Computed values

Compound, Space group, measured, Theory, Remark, Highest phonon wavenumber at q = 0 (without LO–TO splitting) [cm^-1]
rutile TiO2, P42/mnm, "highest zone-centre phonon 826 cm⁻¹ (rutile, single crystal, B2g mode)", GGA-PBE, without LO-TO splitting, 771